{"formula": "KMo2O2Cl7", "sg": "C2/c", "xc": "r²SCAN+U+rVV10 and HSE06", "high-frequency dielectric constant": 3.02, "ionic contribution to the dielectric constant": 1.52, "refractive index (RI)": 1.74, "birefringence": 0.161, "R (below E_g)": 0.073, "electronic part of the polarisability (α_el) [Å³ per formula unit]": 28.7}
{"formula": "Ca2(BO3)Cl", "sg": "P21/c", "xc": "r2SCAN", "high-frequency dielectric constant": 2.90, "ionic contribution to the dielectric constant": 4.47, "refractive index (RI)": 1.70, "birefringence": 0.055, "R (below E_g)": 0.068, "electronic part of the polarisability (α_el) [Å³ per formula unit]": 9.65}
{"formula": "BaBiO2I", "sg": "Cmcm", "xc": "r2SCAN", "high-frequency dielectric constant": 4.36, "ionic contribution to the dielectric constant": 7.59, "refractive index (RI)": 2.09, "birefringence": 0.152, "R (below E_g)": 0.124, "electronic part of the polarisability (α_el) [Å³ per formula unit]": 16.1}
{"formula": "AlAsO4", "sg": "I-4", "xc": "r2SCAN", "high-frequency dielectric constant": 2.30, "ionic contribution to the dielectric constant": 1.75, "refractive index (RI)": 1.52, "birefringence": 0.008, "R (below E_g)": 0.042, "electronic part of the polarisability (α_el) [Å³ per formula unit]": 7.04, "measured": "AlAsO4 (trigonal, P3121): refractive index 1.596 (at 589.6 nm)"}
{"formula": "CdGaSbTe", "sg": "R3m", "xc": "r²SCAN and r²SCAN+rVV10", "high-frequency dielectric constant": 12.2, "ionic contribution to the dielectric constant": 2.31, "refractive index (RI)": 3.49, "birefringence": 0.232, "R (below E_g)": 0.307, "electronic part of the polarisability (α_el) [Å³ per formula unit]": 23.6}
{"formula": "Cu3CoF8", "sg": "P1", "xc": "HSE06", "high-frequency dielectric constant": 2.34, "refractive index (RI)": 1.53, "birefringence": 0.083, "R (below E_g)": 0.044, "electronic part of the polarisability (α_el) [Å³ per formula unit]": 11.5}
{"formula": "RbYbBr3", "sg": "Pnma", "xc": "r²SCAN and r²SCAN+rVV10", "high-frequency dielectric constant": 3.30, "ionic contribution to the dielectric constant": 3.56, "refractive index (RI)": 1.82, "birefringence": 0.016, "R (below E_g)": 0.084, "electronic part of the polarisability (α_el) [Å³ per formula unit]": 17.6}
{"formula": "Cs4PbCl6", "sg": "R-3c", "xc": "HSE06", "high-frequency dielectric constant": 2.72, "refractive index (RI)": 1.65, "birefringence": 0.016, "R (below E_g)": 0.060, "electronic part of the polarisability (α_el) [Å³ per formula unit]": 35.4}
{"formula": "BaCu4TiO(PO4)4", "sg": "P42_12", "xc": "r²SCAN and HSE06", "high-frequency dielectric constant": 3.15, "ionic contribution to the dielectric constant": 4.67, "refractive index (RI)": 1.77, "birefringence": 0.007, "R (below E_g)": 0.078, "electronic part of the polarisability (α_el) [Å³ per formula unit]": 32.8}
{"formula": "CaV(PO4)2", "sg": "C2/m", "xc": "HSE06", "high-frequency dielectric constant": 3.38, "refractive index (RI)": 1.84, "birefringence": 0.156, "R (below E_g)": 0.087, "electronic part of the polarisability (α_el) [Å³ per formula unit]": 15.1}
{"formula": "Lu2TiO5", "sg": "C2/c", "xc": "r2SCAN", "remark": "has imaginary modes", "high-frequency dielectric constant": 4.70, "refractive index (RI)": 2.17, "birefringence": 0.093, "R (below E_g)": 0.136, "electronic part of the polarisability (α_el) [Å³ per formula unit]": 13.2, "highest polar longitudinal optical phonon frequency [cm⁻¹]": 735}
{"formula": "Gd2S3-type Sc2O3", "xc": "r2SCAN", "high-frequency dielectric constant": 5.15, "ionic contribution to the dielectric constant": 25.3, "refractive index (RI)": 2.27, "birefringence": 0.084, "R (below E_g)": 0.151, "electronic part of the polarisability (α_el) [Å³ per formula unit]": 7.15, "measured": "Sc2O3 (Ia-3): electronic permittivity 3.96 (square of refractive index), refractive index 1.994 (at 589 nm)"}